Relaxed structures from a DFT study of N on O's site at the threading edge (a-type) dislocation in ZnO (P63mc)

They can include metastable forms and reference structures, such as a clean host or a free molecule. Learned potentials proposed many of the starting structures, and made any amorphous part.

The defect in the dipole's cell (NO339Zn340, charge -1), relaxed in r2SCAN:
680
Lattice="27.3351 0 0 1.646 28.0585 -0.0001 0 0 10.4225" pbc="T T T"
Zn 2.705 0.63 0.002
Zn 6.112 0.663 0.002
Zn 4.409 3.42 0.001
Zn 3.15 9.08 0.004
Zn 6.05 14.925 0.001
Zn 7.617 17.737 0.002
Zn 4.471 17.752 0.003
Zn 2.83 20.529 -0.001
Zn 9.253 20.514 -0.001
Zn 6.046 20.556 0.002
Zn 6.054 26 0.001
O 6.02 9.302 1.921
O 7.603 12.05 1.946
O 18.165 14.148 1.932
O 21.226 14.152 1.933
O 15.156 14.384 1.945
O 24.231 14.404 1.944
O 19.693 16.925 1.891
O 16.733 17.194 1.914
O 22.653 17.199 1.912
O 25.637 17.482 1.948
O 18.359 20.055 1.901
O 21.024 20.057 1.901
O 15.452 20.276 1.932
O 23.929 20.283 1.93
O 16.354 0.202 1.986
O 19.729 0.182 1.985
O 12.956 0.326 1.987
O 23.139 0.266 1.985
O 26.594 0.439 1.989
O 9.522 0.531 1.993
O 2.706 0.621 1.998
O 6.11 0.658 2
O 18.048 2.899 1.984
O 21.422 2.914 1.985
O 14.676 2.965 1.986
O 24.831 3.014 1.988
O 11.275 3.114 1.99
O 0.948 3.201 1.996
O 7.833 3.348 2.003
O 4.407 3.434 2.012
O 19.731 5.632 1.98
O 16.401 5.664 1.98
O 23.074 5.678 1.981
O 13.06 5.77 1.982
O 26.454 5.808 1.985
O 9.669 5.96 1.987
O 2.562 6.063 1.997
O 6.166 6.314 2.018
O 14.952 8.548 1.97
O 18.118 8.451 1.969
O 21.307 8.456 1.969
O 24.472 8.567 1.97
O 11.849 8.726 1.969
O 27.554 8.777 1.968
O 8.858 8.962 1.953
O 3.127 9.109 1.954
O 19.701 11.281 1.954
O 16.605 11.354 1.957
O 22.794 11.365 1.956
O 13.563 11.556 1.961
O 25.826 11.591 1.959
O 10.565 11.785 1.958
O 1.462 11.876 1.957
O 4.486 12.097 1.951
O 12.157 14.618 1.958
O 27.222 14.673 1.955
O 9.153 14.832 1.959
O 2.926 14.877 1.96
O 6.05 14.929 1.962
O 13.747 17.453 1.951
O 10.718 17.633 1.961
O 1.351 17.666 1.961
O 7.617 17.738 1.966
O 4.474 17.751 1.967
O 12.392 20.415 1.955
O 27.005 20.431 1.954
O 2.84 20.523 1.966
O 9.244 20.512 1.967
O 6.046 20.551 1.97
O 17.925 22.796 1.991
O 21.449 22.792 1.991
O 14.453 23.026 1.968
O 24.937 23.014 1.966
O 11.068 23.187 1.975
O 28.348 23.18 1.974
O 4.377 23.266 1.979
O 7.721 23.268 1.979
O 19.685 25.509 1.978
O 16.288 25.598 1.982
O 23.09 25.572 1.98
O 12.849 25.801 1.983
O 26.551 25.754 1.981
O 2.655 25.92 1.986
O 9.441 25.948 1.987
O 6.054 25.988 1.99
Zn 19.693 18.754 2.475
Zn 16.848 19.047 2.543
Zn 22.536 19.051 2.538
Zn 19.686 21.635 2.467
Zn 16.161 22.043 2.526
Zn 23.218 22.046 2.525
Zn 16.348 2.076 2.603
Zn 19.736 2.056 2.603
Zn 23.145 2.143 2.604
Zn 12.945 2.206 2.604
Zn 26.594 2.319 2.607
Zn 9.509 2.418 2.609
Zn 2.723 2.511 2.612
Zn 6.104 2.548 2.615
Zn 14.709 4.836 2.605
Zn 18.058 4.769 2.605
Zn 21.41 4.785 2.606
Zn 24.787 4.887 2.607
Zn 11.33 4.988 2.606
Zn 0.883 5.073 2.611
Zn 7.879 5.224 2.622
Zn 4.386 5.325 2.625
Zn 16.507 7.528 2.608
Zn 19.713 7.499 2.607
Zn 22.92 7.541 2.608
Zn 13.344 7.621 2.608
Zn 26.081 7.649 2.609
Zn 1.803 7.82 2.613
Zn 10.262 7.762 2.607
Zn 7.306 7.985 2.613
Zn 18.131 10.311 2.602
Zn 21.273 10.316 2.602
Zn 15.018 10.406 2.604
Zn 24.384 10.425 2.603
Zn 11.98 10.584 2.602
Zn 27.416 10.633 2.601
Zn 8.984 10.81 2.593
Zn 3.047 10.949 2.608
Zn 6.034 11.114 2.598
Zn 19.697 13.134 2.586
Zn 16.587 13.206 2.589
Zn 22.808 13.218 2.588
Zn 13.577 13.417 2.592
Zn 25.819 13.451 2.59
Zn 10.578 13.64 2.596
Zn 1.474 13.726 2.601
Zn 4.504 13.932 2.61
Zn 7.573 13.886 2.605
Zn 18.131 15.991 2.563
Zn 21.258 15.995 2.563
Zn 15.158 16.243 2.576
Zn 24.235 16.262 2.575
Zn 12.172 16.477 2.594
Zn 27.22 16.53 2.594
Zn 2.935 16.726 2.606
Zn 9.137 16.682 2.604
Zn 6.042 16.778 2.609
Zn 13.888 19.313 2.584
Zn 25.503 19.342 2.583
Zn 1.273 19.525 2.595
Zn 10.798 19.491 2.595
Zn 4.448 19.611 2.602
Zn 7.637 19.597 2.602
Zn 12.737 22.256 2.572
Zn 26.665 22.273 2.571
Zn 2.708 22.385 2.592
Zn 6.049 22.416 2.598
Zn 9.382 22.372 2.592
Zn 17.974 24.656 2.572
Zn 21.392 24.65 2.573
Zn 14.529 24.889 2.585
Zn 24.854 24.875 2.584
Zn 28.303 25.05 2.594
Zn 4.368 25.136 2.602
Zn 7.74 25.138 2.603
Zn 11.116 25.057 2.596
Zn 19.682 27.38 2.595
Zn 23.093 27.447 2.595
Zn 16.276 27.475 2.596
Zn 26.547 27.631 2.599
Zn 12.843 27.681 2.6
Zn 2.665 27.8 2.605
Zn 9.437 27.828 2.607
Zn 6.062 27.867 2.61
Zn 4.646 8.222 2.718
O 19.696 18.732 4.431
O 6.027 11.087 4.545
O 19.698 13.12 4.547
O 18.128 15.972 4.518
O 21.264 15.976 4.518
O 15.149 16.223 4.543
O 24.248 16.242 4.542
O 16.832 19.027 4.507
O 22.565 19.029 4.503
O 16.347 2.095 4.592
O 19.738 2.075 4.591
O 12.943 2.225 4.595
O 23.147 2.166 4.592
O 26.595 2.344 4.597
O 9.505 2.433 4.602
O 2.719 2.52 4.607
O 6.104 2.551 4.609
O 14.711 4.849 4.588
O 18.06 4.782 4.586
O 21.41 4.801 4.587
O 24.786 4.904 4.589
O 11.33 5 4.592
O 0.881 5.089 4.598
O 7.869 5.234 4.608
O 4.377 5.299 4.619
O 16.51 7.529 4.575
O 19.714 7.502 4.576
O 22.921 7.545 4.575
O 13.349 7.619 4.574
O 26.082 7.65 4.573
O 1.808 7.816 4.571
O 10.272 7.754 4.569
O 4.66 8.013 4.597
O 7.328 7.956 4.555
O 18.129 10.304 4.566
O 21.276 10.309 4.566
O 15.014 10.396 4.568
O 24.391 10.416 4.567
O 11.976 10.571 4.569
O 27.426 10.622 4.568
O 8.981 10.805 4.558
O 3.064 10.911 4.563
O 16.58 13.192 4.551
O 22.818 13.204 4.551
O 13.564 13.399 4.56
O 25.835 13.434 4.559
O 10.568 13.628 4.565
O 1.492 13.705 4.565
O 4.509 13.913 4.564
O 7.564 13.871 4.563
O 12.165 16.463 4.565
O 27.233 16.513 4.562
O 2.942 16.714 4.57
O 9.13 16.671 4.571
O 6.04 16.768 4.572
O 13.884 19.298 4.558
O 25.513 19.325 4.556
O 1.278 19.516 4.57
O 10.794 19.482 4.571
O 4.448 19.607 4.576
O 7.635 19.592 4.576
O 19.683 21.685 4.574
O 16.12 22.051 4.557
O 23.258 22.055 4.556
O 12.72 22.263 4.573
O 26.682 22.282 4.572
O 2.713 22.393 4.582
O 6.048 22.423 4.584
O 9.375 22.379 4.582
O 17.971 24.674 4.585
O 21.396 24.666 4.585
O 14.522 24.912 4.583
O 24.86 24.901 4.582
O 11.111 25.075 4.587
O 28.307 25.073 4.587
O 4.369 25.155 4.591
O 7.738 25.154 4.591
O 19.682 27.398 4.593
O 16.273 27.495 4.592
O 23.096 27.469 4.591
O 12.839 27.702 4.594
O 26.55 27.659 4.591
O 2.666 27.822 4.597
O 9.434 27.844 4.598
O 6.061 27.884 4.6
Zn 6.119 6.365 5.15
Zn 19.694 16.95 5.143
Zn 16.355 0.205 5.206
Zn 19.726 0.186 5.206
Zn 12.961 0.334 5.205
Zn 23.131 0.277 5.205
Zn 9.526 0.542 5.209
Zn 26.589 0.457 5.208
Zn 2.704 0.63 5.213
Zn 6.113 0.663 5.213
Zn 18.047 2.906 5.208
Zn 21.419 2.924 5.207
Zn 14.678 2.973 5.207
Zn 24.827 3.029 5.206
Zn 11.276 3.126 5.205
Zn 0.947 3.217 5.209
Zn 4.41 3.42 5.212
Zn 7.831 3.36 5.207
Zn 19.73 5.637 5.204
Zn 16.4 5.667 5.203
Zn 23.074 5.684 5.202
Zn 13.054 5.772 5.195
Zn 26.46 5.814 5.192
Zn 9.65 5.965 5.178
Zn 2.582 6.072 5.177
Zn 18.119 8.45 5.207
Zn 14.956 8.542 5.206
Zn 21.306 8.454 5.206
Zn 24.47 8.562 5.206
Zn 11.858 8.716 5.206
Zn 27.552 8.769 5.207
Zn 8.875 8.958 5.199
Zn 3.15 9.079 5.215
Zn 6.031 9.28 5.189
Zn 19.7 11.28 5.203
Zn 16.603 11.351 5.203
Zn 22.797 11.362 5.203
Zn 13.562 11.549 5.202
Zn 25.829 11.584 5.202
Zn 10.567 11.776 5.202
Zn 1.47 11.861 5.205
Zn 7.601 12.038 5.202
Zn 4.489 12.084 5.208
Zn 18.163 14.15 5.188
Zn 21.229 14.154 5.188
Zn 15.153 14.379 5.19
Zn 24.237 14.4 5.19
Zn 12.157 14.61 5.2
Zn 27.228 14.663 5.199
Zn 9.15 14.825 5.208
Zn 2.929 14.87 5.21
Zn 6.05 14.924 5.212
Zn 16.74 17.196 5.171
Zn 22.649 17.201 5.171
Zn 13.758 17.446 5.193
Zn 25.631 17.475 5.192
Zn 10.723 17.628 5.209
Zn 1.347 17.664 5.209
Zn 7.617 17.737 5.214
Zn 4.473 17.752 5.215
Zn 18.392 19.984 5.168
Zn 21.003 19.969 5.175
Zn 15.484 20.266 5.189
Zn 23.904 20.274 5.187
Zn 12.409 20.415 5.203
Zn 26.991 20.435 5.202
Zn 2.833 20.529 5.211
Zn 9.251 20.515 5.211
Zn 6.046 20.557 5.213
Zn 17.935 22.776 5.187
Zn 21.433 22.768 5.185
Zn 14.475 23.028 5.19
Zn 24.913 23.019 5.189
Zn 11.08 23.196 5.202
Zn 28.335 23.194 5.202
Zn 4.373 23.279 5.209
Zn 7.725 23.279 5.209
Zn 19.685 25.495 5.203
Zn 16.301 25.592 5.2
Zn 23.074 25.568 5.2
Zn 12.859 25.81 5.202
Zn 26.539 25.768 5.202
Zn 2.65 25.935 5.209
Zn 6.054 26 5.212
Zn 9.446 25.959 5.209
O 6.02 9.302 7.132
O 18.167 14.157 7.143
O 21.224 14.161 7.143
O 19.693 16.953 7.086
O 16.735 17.205 7.133
O 22.651 17.21 7.132
O 18.364 20.058 7.084
O 21.023 20.055 7.085
O 15.459 20.277 7.148
O 23.923 20.283 7.145
O 16.355 0.2 7.197
O 19.728 0.18 7.196
O 12.957 0.325 7.199
O 23.137 0.264 7.197
O 26.593 0.439 7.2
O 9.523 0.53 7.204
O 2.706 0.621 7.209
O 6.11 0.658 7.211
O 18.048 2.898 7.196
O 21.421 2.913 7.196
O 14.677 2.964 7.197
O 24.83 3.013 7.199
O 11.275 3.114 7.202
O 0.948 3.201 7.207
O 7.833 3.348 7.214
O 4.407 3.434 7.223
O 19.731 5.633 7.191
O 16.402 5.665 7.192
O 23.074 5.678 7.193
O 13.06 5.77 7.193
O 26.454 5.809 7.197
O 9.67 5.96 7.199
O 2.562 6.063 7.209
O 6.166 6.314 7.229
O 14.952 8.549 7.181
O 18.119 8.453 7.18
O 21.307 8.457 7.18
O 24.471 8.569 7.181
O 11.849 8.727 7.181
O 27.554 8.777 7.18
O 8.859 8.962 7.164
O 3.127 9.109 7.166
O 19.701 11.285 7.166
O 16.606 11.358 7.168
O 22.793 11.369 7.168
O 13.563 11.558 7.173
O 25.826 11.593 7.171
O 10.565 11.785 7.17
O 1.461 11.876 7.168
O 7.603 12.05 7.158
O 4.485 12.097 7.162
O 15.158 14.388 7.157
O 24.23 14.408 7.157
O 12.159 14.618 7.169
O 27.22 14.674 7.166
O 9.153 14.832 7.17
O 2.925 14.877 7.172
O 6.05 14.929 7.173
O 13.75 17.452 7.161
O 25.634 17.482 7.158
O 10.72 17.633 7.173
O 1.349 17.666 7.172
O 7.617 17.738 7.178
O 4.473 17.751 7.178
O 12.395 20.414 7.168
O 27.003 20.43 7.166
O 2.839 20.522 7.178
O 9.245 20.511 7.178
O 6.046 20.551 7.182
O 17.904 22.798 7.157
O 21.468 22.791 7.155
O 14.451 23.026 7.175
O 24.938 23.014 7.173
O 11.068 23.187 7.185
O 28.348 23.18 7.184
O 4.377 23.265 7.19
O 7.721 23.268 7.19
O 19.685 25.498 7.196
O 16.29 25.595 7.192
O 23.087 25.569 7.191
O 12.849 25.801 7.193
O 26.551 25.754 7.19
O 2.655 25.919 7.197
O 9.441 25.948 7.198
O 6.054 25.988 7.201
Zn 19.691 18.773 7.742
Zn 16.348 2.074 7.815
Zn 19.736 2.053 7.814
Zn 23.144 2.141 7.815
Zn 12.946 2.205 7.815
Zn 26.594 2.319 7.818
Zn 9.509 2.417 7.82
Zn 2.722 2.511 7.824
Zn 6.104 2.548 7.826
Zn 14.709 4.835 7.817
Zn 18.058 4.768 7.817
Zn 21.41 4.785 7.817
Zn 24.787 4.886 7.818
Zn 11.33 4.988 7.817
Zn 0.882 5.073 7.823
Zn 7.879 5.224 7.833
Zn 4.386 5.325 7.836
Zn 16.508 7.529 7.819
Zn 19.713 7.499 7.818
Zn 22.92 7.542 7.819
Zn 13.345 7.622 7.819
Zn 26.08 7.649 7.82
Zn 1.803 7.82 7.824
Zn 10.262 7.762 7.819
Zn 7.306 7.985 7.824
Zn 18.131 10.313 7.813
Zn 21.272 10.318 7.813
Zn 15.02 10.408 7.814
Zn 24.382 10.427 7.814
Zn 11.981 10.585 7.813
Zn 27.415 10.633 7.813
Zn 8.984 10.81 7.804
Zn 3.047 10.95 7.819
Zn 6.034 11.114 7.809
Zn 19.697 13.139 7.797
Zn 16.592 13.212 7.799
Zn 22.803 13.223 7.799
Zn 13.579 13.418 7.805
Zn 25.817 13.453 7.803
Zn 10.579 13.641 7.808
Zn 1.473 13.726 7.812
Zn 4.503 13.932 7.821
Zn 7.573 13.886 7.817
Zn 18.143 16.003 7.772
Zn 21.246 16.007 7.772
Zn 15.163 16.246 7.793
Zn 24.231 16.265 7.792
Zn 12.175 16.478 7.806
Zn 27.218 16.531 7.806
Zn 2.935 16.727 7.818
Zn 9.138 16.682 7.816
Zn 6.042 16.778 7.82
Zn 16.857 19.057 7.776
Zn 22.531 19.06 7.778
Zn 13.891 19.312 7.796
Zn 25.5 19.341 7.795
Zn 1.272 19.525 7.808
Zn 10.799 19.491 7.808
Zn 4.447 19.611 7.814
Zn 7.638 19.597 7.814
Zn 19.688 21.642 7.783
Zn 16.154 22.049 7.765
Zn 23.224 22.051 7.763
Zn 12.736 22.257 7.787
Zn 26.666 22.274 7.785
Zn 2.708 22.385 7.803
Zn 6.049 22.416 7.809
Zn 9.382 22.372 7.804
Zn 17.973 24.643 7.798
Zn 21.393 24.635 7.797
Zn 14.528 24.889 7.797
Zn 24.854 24.875 7.796
Zn 28.302 25.05 7.806
Zn 4.368 25.136 7.814
Zn 7.74 25.138 7.814
Zn 11.116 25.056 7.807
Zn 19.682 27.374 7.807
Zn 23.092 27.443 7.809
Zn 16.277 27.471 7.81
Zn 26.546 27.63 7.811
Zn 12.844 27.68 7.812
Zn 2.665 27.8 7.816
Zn 9.437 27.828 7.818
Zn 6.062 27.867 7.821
Zn 4.646 8.223 7.93
O 18.124 15.96 9.725
O 21.268 15.963 9.725
O 19.694 18.691 9.671
O 16.863 19.051 9.735
O 22.524 19.058 9.736
O 16.347 2.094 9.803
O 19.738 2.075 9.803
O 12.942 2.225 9.806
O 23.147 2.167 9.803
O 26.596 2.345 9.808
O 9.504 2.434 9.813
O 2.719 2.521 9.818
O 6.104 2.552 9.82
O 14.71 4.849 9.799
O 18.06 4.781 9.798
O 21.41 4.8 9.798
O 24.786 4.905 9.801
O 11.33 5 9.803
O 0.882 5.089 9.809
O 7.869 5.234 9.82
O 4.377 5.3 9.83
O 16.51 7.529 9.787
O 19.714 7.501 9.787
O 22.921 7.544 9.786
O 13.349 7.619 9.785
O 26.083 7.651 9.784
O 1.808 7.816 9.782
O 10.272 7.755 9.78
O 4.66 8.014 9.808
O 7.328 7.956 9.766
O 18.128 10.302 9.777
O 21.276 10.307 9.777
O 15.013 10.395 9.778
O 24.392 10.415 9.778
O 11.977 10.572 9.78
O 27.425 10.624 9.779
O 8.981 10.805 9.769
O 3.064 10.912 9.775
O 6.027 11.088 9.756
O 19.698 13.116 9.758
O 16.577 13.188 9.761
O 22.821 13.2 9.761
O 13.568 13.403 9.772
O 25.831 13.439 9.771
O 10.569 13.629 9.777
O 1.49 13.706 9.776
O 4.508 13.914 9.776
O 7.564 13.872 9.774
O 15.16 16.233 9.758
O 24.235 16.253 9.756
O 12.17 16.465 9.776
O 27.226 16.516 9.774
O 2.94 16.715 9.782
O 9.131 16.671 9.782
O 6.039 16.768 9.783
O 13.893 19.3 9.769
O 25.499 19.329 9.767
O 1.273 19.517 9.782
O 10.797 19.482 9.783
O 4.447 19.607 9.788
O 7.636 19.592 9.788
N 19.687 21.669 9.798
O 16.117 22.072 9.781
O 23.263 22.079 9.778
O 12.718 22.265 9.786
O 26.684 22.285 9.785
O 2.714 22.393 9.793
O 6.048 22.423 9.796
O 9.374 22.378 9.793
O 17.964 24.676 9.804
O 21.403 24.672 9.803
O 14.515 24.918 9.793
O 24.867 24.908 9.791
O 11.109 25.076 9.798
O 28.309 25.074 9.798
O 4.37 25.155 9.802
O 7.737 25.154 9.802
O 19.682 27.402 9.803
O 16.271 27.495 9.805
O 23.098 27.47 9.803
O 12.837 27.704 9.805
O 26.552 27.661 9.802
O 2.666 27.823 9.808
O 9.434 27.845 9.809
O 6.061 27.884 9.811
Zn 16.353 0.203 10.417
Zn 19.728 0.184 10.417
Zn 12.96 0.333 10.416
Zn 23.132 0.276 10.415
Zn 9.525 0.543 10.42
Zn 26.59 0.458 10.42
Zn 18.047 2.905 10.419
Zn 21.419 2.924 10.418
Zn 14.677 2.973 10.418
Zn 24.827 3.029 10.417
Zn 11.275 3.126 10.416
Zn 0.948 3.217 10.42
Zn 7.831 3.361 10.418
Zn 19.729 5.636 10.416
Zn 16.4 5.666 10.414
Zn 23.074 5.683 10.413
Zn 13.054 5.772 10.406
Zn 26.46 5.814 10.403
Zn 9.65 5.966 10.389
Zn 2.582 6.073 10.388
Zn 6.119 6.366 10.361
Zn 18.119 8.448 10.418
Zn 14.955 8.541 10.417
Zn 21.306 8.453 10.417
Zn 24.47 8.562 10.417
Zn 11.859 8.717 10.417
Zn 27.551 8.77 10.418
Zn 8.874 8.958 10.41
Zn 6.03 9.28 10.4
Zn 16.601 11.348 10.414
Zn 19.7 11.277 10.414
Zn 22.798 11.36 10.414
Zn 13.564 11.552 10.413
Zn 25.827 11.588 10.412
Zn 10.567 11.777 10.413
Zn 1.469 11.862 10.416
Zn 7.601 12.038 10.413
Zn 4.489 12.085 10.42
Zn 18.161 14.143 10.399
Zn 21.231 14.147 10.4
Zn 15.159 14.387 10.399
Zn 24.231 14.408 10.399
Zn 12.158 14.612 10.411
Zn 27.226 14.666 10.411
Zn 9.15 14.825 10.419
Zn 2.928 14.871 10.421
Zn 19.695 16.925 10.367
Zn 16.76 17.215 10.372
Zn 22.627 17.222 10.372
Zn 13.764 17.449 10.405
Zn 25.623 17.48 10.405
Zn 10.725 17.628 10.419
Zn 1.344 17.664 10.419
Zn 18.427 20.072 10.355
Zn 20.956 20.073 10.356
Zn 15.496 20.28 10.393
Zn 23.887 20.291 10.393
Zn 12.416 20.415 10.413
Zn 26.982 20.435 10.412
Zn 18.049 22.749 10.393
Zn 21.323 22.747 10.394
Zn 14.479 23.032 10.401
Zn 24.91 23.024 10.4
Zn 11.08 23.197 10.414
Zn 28.336 23.195 10.414
Zn 4.373 23.278 10.42
Zn 7.724 23.278 10.42
Zn 19.684 25.493 10.404
Zn 16.3 25.586 10.408
Zn 23.076 25.562 10.408
Zn 12.856 25.812 10.414
Zn 26.543 25.771 10.414
Zn 2.651 25.936 10.42
Zn 9.445 25.959 10.42
